Computed values

- In10N2As5PSb2 (Pm): DFT (PBEsol) (remark: doubtful: the cell and its end members may not have kept one structure) energy of mixing from In5NAs3Sb and In5NP3Sb in the R3m structure 1.652 meV/atom